Simulation summary

formula & symmetry & functional & atomic volume [Å^3/atom] \\
\hline
Na2TaNbO6 & P4/mmm & DFT (PBEsol) & 12.3 \\